* Al₂CO (space group P4̄m2): r2SCAN conduction-band effective mass 0.28 m₀
* Ba₂Ca₂As₂O (space group I4/mmm): r2SCAN conduction-band effective mass 0.24 m₀
* Cs₃RbAu₄ (space group Pm3̄m): PBEsol+D3 conduction-band effective mass 0.24 m₀
* MgHgZnCdTe₄ (space group Cm): PBEsol conduction-band effective mass 0.06 m₀